{"formula": "reaction Ti(cyclo[CCHCHCHCHCH])(C6H6)* → Ti(C6H6)* + cyclo[CCHCHCHCHCH]* on Al-terminated γ-TiAl(110)", "xc": "rev-vdW-DF2", "remark": "the program warned about an electronic state", "stretched Ti-C bond length in the TS geometry (bond breaking) [Å]": 3.30, "magnitude of the imaginary frequency at the transition state in the rigid-slab approximation [cm⁻¹]": 43, "Q_ads^TS (Bader, net) [e]": -0.47, "zero-point energy contribution to the forward activation barrier [eV]": -0.01}
{"formula": "Ru in place of Cu at the Σ = 5 (310) symmetric tilt grain boundary (tilt axis [001]) in θ-CuAl2", "case": "most stable site, one solute atom per 0.91 nm²", "xc": "r2SCAN meta-GGA", "distance from the Ru solute to the nearest Al atom [Å]": 2.39, "distance from the Ru solute to the nearest Cu atom [Å]": 2.44, "atoms-in-molecules (AIM) charge of the Ru solute atom [e]": -4.23, "Voronoi volume VV of solute Ru [Å^3]": 12.1}
{"formula": "S solute atom at the Σ9 (221) symmetric tilt grain boundary about the [1-10] axis in body-centred cubic Mo", "case": "substituting on the most compressed Mo site, one solute atom per 0.89 nm²", "xc": "r2SCAN meta-GGA", "remark": "this method missed its lab check", "segregation energy relative to a substitutional site in bulk Mo (negative = favorable segregation) [eV]": -2.70}
{"formula": "Cu", "sg": "Fm-3m", "case": "N-O pair (interstitial N and interstitial O), 108-site supercell, 3.71 Å apart, sharing 1 host neighbour, N beside 6 Cu, O beside 6 Cu", "xc": "r2SCAN meta-GGA", "remark": "not checked against measurements", "pair binding energy (positive when binding is favorable) [eV]": 0.079}
{"formula": "a-Ga2O3", "case": "O atom (bonded to 2 Ga; to 3 Ga without the defect; 1.43 Å from the defect) at interstitial H (charge -1; as a hydroxyl; nearest metals Ga at 2.5 Å, Ga at 2.6 Å, Ga at 2.6 Å, Ga at 2.7 Å and Ga at 3.0 Å)", "xc": "r2SCAN meta-GGA", "remark": "such values missed their lab check; a learned potential made the glass; metals trap two of the electrons, and in HSE06 such forms are almost never as stable as charge +1", "¹⁷O quadrupole coupling constant (C_Q) [MHz]": -5.55, "electric-field-gradient (EFG) asymmetry η": 0.67}
{"formula": "the gas-phase dissociation RhCp(C2H4)2 → RhCp(C2H4) + C2H4", "xc": "ωB97M-V//ωB97X-D3(BJ)", "remark": "not checked against measurements", "bond dissociation energy D_0 [eV]": 1.58}
{"formula": "a shorted capacitor of polar (Pca21) Hf0.5Zr0.5O2 (001) between Mo(110) electrodes", "case": "8 cation planes thick, ordered alloy, bcc Mo strained to fit the film, abrupt single-domain model, polarization counted from cubic fluorite, with 1/6 O removed for each outermost cation at its top interface, polarized away from the top interface", "xc": "r2SCAN+rVV10", "remark": "not checked against measurements", "out-of-plane polarisation at the film centre normalised to the bulk value [%]": 97}
{"formula": "reaction Ru(CH2CHCHCH2)(PhEt)* → Ru(cyclo[C(CHCH3)CHCHCHCHCH])(CH2CHCHCH2)* + H* on Ru(0001)", "case": "PhEt: ethylbenzene", "xc": "RPBE//rev-vdW-DF2", "forward activation barrier from the adsorbed reactant [eV]": 0.56, "apparent activation energy relative to the gas-phase reactant [eV]": 0.15}
{"formula": "gaseous InCl2(py)", "case": "name: dichloro(pyridine)indium", "xc": "ωB97M-V//ωB97X-D3(BJ)", "remark": "not checked against measurements", "AEA (anion consists of loosely bound fragments) [eV]": 2.69}
{"formula": "surface-hydroxylated α-Al2O3(0001) with bridge-bonded OH at an areal density of 15.3 nm⁻²", "case": "band of the bend of OH bonded to two Al (the highest in wavenumber of 4 such; 6 modes per cell) at the reacting site before the step O-H* + O-MoF5* → (O)2MoF4* + HF (earlier: MoF6 binds at O-H and loses F as HF), 1.4 nm² cell", "xc": "r2SCAN+rVV10", "remark": "such values missed their lab check in r2SCAN+rVV10", "harmonic wavenumber of the lowest mode in the band [cm⁻¹]": 910, "ν̃_harm of the band's highest-wavenumber component [cm⁻¹]": 994}
{"formula": "Si", "case": "Zr interstitial defect, net spin 2 μB at charge +2 and 3 μB at charge +1", "xc": "DD-r2SCAN", "remark": "the spin is unsure; from an extrapolated curve; such barriers missed their lab check, and real ones can be far lower", "hole capture barrier Eb (classical, CCD, initial charge state q = +1) [eV]": 0.07}
{"formula": "SiN(CH3)2 adsorbed on Si-terminated tetragonal WSi2(112)", "xc": "optB88-vdW//rev-vdW-DF2", "remark": "the same calculation in rev-vdW-DF2 missed its lab check", "formation energy relative to CH4(g), NH3(g), SiH4(g) and H2(g) [eV]": 0.89}
{"formula": "added oxygen atom in amorphous Ir45Ta55", "case": "in one cell, at the highest saddle of the easiest endless path, with nearby atoms Ta 2.01, Ta 2.04, Ta 2.12, Ir 2.21 Å away", "xc": "r2SCAN meta-GGA", "remark": "a learned potential made the glass", "Bader charge QB of oxygen [e]": -1.25, "partial atomic volume Ω_O (rough estimate) [Å^3]": 8.1, "largest displacement of any host atom (here Ta) [Å]": 0.49}
{"formula": "bixbyite In2O3", "sg": "Ia-3", "case": "As on O's site, charge +1, atom: As with 1 O at 1.88 Å and 3 In at 2.40 to 2.58 Å, part of the defect", "xc": "r2SCAN meta-GGA", "ground-state Bader charge of As [e]": -0.15}
{"formula": "vacancy-compensated Cd-doped Pca2₁ ZrO2, Cd on 6.25% of cation sites and vacancies on 3.12% of O sites", "case": "stress-free, one quasi-random Zr30Cd2O62 cell, uniform polarization reversal with oxygen crossing the cation planes, through Pbcm", "xc": "DFT-LDA", "remark": "not checked against measurements", "activation barrier for ferroelectric switching [meV per formula unit]": 128.4, "end-point energy difference of the switching path (final minus initial) at fixed dopant arrangement [meV per formula unit]": 0.3, "Psp (half the switching charge along c) [μC cm⁻²]": 62.7}
{"formula": "a-HfO2 with an OH site density of 6.7 sites/nm²", "case": "tetrakis(tert-butoxo)hafnium adsorbed on a full inhibitor layer of ethanol (bound by EtOH + OH* → C2H5O* + H2O; 5.9 per nm²), 1.19 nm² cell", "xc": "ωB97M-V//r2SCAN+rVV10", "remark": "not checked against measurements; crowded by its periodic images; one patch of a glass that a learned potential made", "adsorption energy of the intact molecule, negative when bound [eV]": -1.14}
{"formula": "the gas-phase reaction Si(CF3)Cl3 → Si(CF3)Cl2 + Cl", "xc": "a collision-limit estimate on ωB97M(2)//PBE0-D3(BJ)", "remark": "not checked against measurements", "upper limit of log10 k∞ (k∞ in s⁻¹) at 200 °C": -33.5, "upper limit of log10 k∞ (k∞ in s⁻¹) at 300 °C": -24.6, "upper limit of log10 k∞ (k∞ in s⁻¹) at 400 °C": -18.3}
{"formula": "gaseous Zn(iPr)2", "case": "name: diisopropylzinc", "xc": "ωB97M-V//ωB97X-D3(BJ)", "remark": "not checked against measurements", "adiabatic ionisation potential (AIP) [eV]": 7.67}
{"formula": "NH3 on fluorinated rutile TiO2(110) (5.2 terminal F and 5.2 bridging F per nm²)", "case": "coverage 0.87 per nm², intact", "xc": "r2SCAN+rVV10", "remark": "the surface is metastable, as it has a lower form", "net atoms-in-molecules (Bader) charge on the adsorbate [e]": 0.23, "ΔE_vac on adsorption [eV]": -0.90}
{"formula": "an adlayer of CO on Co(0001)", "case": "0.85 nm² cell", "xc": "optB88-vdW//rev-vdW-DF2", "remark": "not checked against measurements", "average adsorption energy per adsorbate at a coverage of 1.2 nm⁻² (negative if bound) [eV]": -1.71, "average adsorption energy per adsorbate at a coverage of 4.7 nm⁻² (negative if bound) [eV]": -1.75, "average adsorption energy per adsorbate at a coverage of 7.1 nm⁻² (negative if bound) [eV]": -1.75, "average adsorption energy per adsorbate at a coverage of 9.4 nm⁻² (negative if bound) [eV]": -1.75, "average adsorption energy per adsorbate at a coverage of 10.6 nm⁻² (negative if bound) [eV]": -1.64, "average adsorption energy per adsorbate at a coverage of 11.8 nm⁻² (negative if bound) [eV]": -1.58}
{"formula": "the gas-phase dissociative electron attachment e⁻ + GeH3(OMe) → GeH3⁻ + OCH3", "xc": "B2GP-PLYP-D3(BJ)//ωB97X-D3(BJ)", "remark": "not checked against measurements", "0 K thermochemical limit for the reaction [eV]": 2.23}
{"formula": "interstitial H near the Si4O5N2/Si(001) interface", "case": "2.5 Å into the Si from interface 2, bonded to 2 Si at charge +1, bonded to 1 Si at charge -1", "xc": "r2SCAN meta-GGA", "remark": "one site in one model; a metastable level in HSE06; its depth differs with its charge; the same calculation in HSE06 missed its lab check", "thermodynamic charge-state transition energy (+1/0) from the top of the silicon valence band [eV]": 0.48, "thermodynamic charge-state transition energy (0/-1) from the top of the silicon valence band [eV]": 0.40}
{"formula": "amorphous InGaZnO4 quenched at 3 K/ps", "case": "Zn atom (bonded to 4 O; 3.93 Å from the defect) at an O vacancy (charge 0; the missing O was bonded to 1 Ga and 3 Zn; nearest metals Ga at 1.6 Å, Zn at 1.8 Å, Zn at 1.8 Å, Zn at 3.1 Å and Ga at 3.4 Å)", "xc": "r2SCAN meta-GGA", "remark": "such values missed their lab check; a learned potential made the glass; the sign means little, as η is near 1", "⁶⁷Zn NMR quadrupolar coupling parameter C_Q [MHz]": -19.2, "electric-field-gradient (EFG) asymmetry η": 1}
{"formula": "PdCd", "sg": "P4/mmm", "xc": "PBEsol + Boltzmann transport", "remark": "the same calculation in r2SCAN missed its lab check", "a-axis electron mean free path at 295 K, ρλ/ρph [nm]": 35.9, "phonon-limited electron mean free path at 295 K along the c axis, calculated as ρλ divided by the phonon-limited resistivity [nm]": 39.7, "λe along a (current-weighted, T = 295 K) [nm]": 38.8, "current-weighted average electronic mean free path in the c direction at 295 K [nm]": 40.9}
{"formula": "CH3C(CH3)N(ads) → CH3C(CH2)N(ads) + H(ads) on Al-terminated Al3Ta(110)", "xc": "harmonic transition-state theory on r2SCAN+rVV10//rev-vdW-DF2", "remark": "the same calculation in rev-vdW-DF2 missed its lab check on barriers", "decadic logarithm of the forward rate coefficient in s⁻¹ at 200 °C": 0.9, "decadic logarithm of the forward rate coefficient in s⁻¹ at 300 °C": 2.8, "decadic logarithm of the forward rate coefficient in s⁻¹ at 400 °C": 4.1, "log10 of the reverse rate coefficient in s⁻¹ per surface site at 300 °C, for unit coverages of the reacting species": 8.9}
{"formula": "HfZrO4", "sg": "Pc", "case": "Sr on Hf's site next to interstitial H, polar orthorhombic phase, Hf and Zr in alternate (001) planes, charge -1, C1 symmetry, local vibrational mode: the 2nd highest of 2, a bend or wag of H across its bond to O", "xc": "r2SCAN meta-GGA", "harmonic isotopic shift on replacing ¹⁶O with ¹⁸O at a site 0.97 Å from the defect's H [cm⁻¹]": -2.0}
{"formula": "the transition state of the gas-phase protolysis SiHCl3 + (CH3)3CNH2 → SiCl3NHC(CH3)3 + H2", "case": "singlet path", "xc": "ωB97X-D3(BJ)", "H–H bond-forming distance [Å]": 1.05, "MBO of the forming H–H bond": 0.44}
{"formula": "interstitial H near the interface of SiO2 on the polar faces of 4H-SiC", "case": "1.2 Å into the amorphous SiO2 from interface 1, the Si face, (0001), of 4H-SiC against SiO2, bonded to 1 C at charge +2, bonded to 1 Si at charge -1", "xc": "HSE06 hybrid DFT", "remark": "one site in one model", "total spin magnetisation in charge state 0 [μ_B]": 1, "nearest-neighbor distance of the H atom, to C, charge state 0 [Å]": 1.094, "IAO charge of the H atom, charge state 0 [e]": 0.20, "Hirshfeld spin on the main spin-bearing atom, Si, q = 0 [μ_B]": 0.53}
{"formula": "zinc-blende GaP", "sg": "F-43m", "case": "vacancy of P, charge +2, spin 1/2, about C3v symmetry, nucleus: Ga with 3 P at 2.31 Å, with the most spin, mean of 3 alike", "xc": "HSE06 hybrid DFT", "remark": "this charge is never the stable one; the isotropic part lacks core polarization", "⁶⁹Ga isotropic hyperfine coupling [MHz]": 68.7, "dipolar hyperfine coupling T(⁶⁹Ga) (A∥ = A_iso + 2T) [MHz]": 29.5}
{"formula": "splitting of surface-bound AlH(N(CH3)3) into surface-bound AlH and N(CH3)3 fragments on the (111) face of iridium", "xc": "harmonic transition-state theory on rev-vdW-DF2", "remark": "this method missed its lab check on barriers; a bond is so stretched that an adsorbate may be little more than its pieces; the barrier may be far too high, as the path may not begin at the reactant's lowest pose", "decadic logarithm of the forward rate coefficient in s⁻¹ at 200 °C": -0.6, "decadic logarithm of the forward rate coefficient in s⁻¹ at 300 °C": 1.9, "decadic logarithm of the forward rate coefficient in s⁻¹ at 400 °C": 3.6}
{"formula": "reaction W(CO)2(NH3)(g) → W(CO)2(g) + NH3(g)", "xc": "PBE0-D3(BJ)//ωB97X-D3(BJ)", "remark": "not checked against measurements", "bond dissociation energy D_0 [eV]": 1.49}
{"formula": "the gas-phase reaction GeH3F → GeH3 + F", "xc": "a collision-limit estimate on ωB97M-V//PBE0-D3(BJ)", "remark": "not checked against measurements", "upper limit of log10 k∞ (k∞ in s⁻¹) at 200 °C": -40.1, "upper limit of log10 k∞ (k∞ in s⁻¹) at 300 °C": -30.1, "upper limit of log10 k∞ (k∞ in s⁻¹) at 400 °C": -23.1}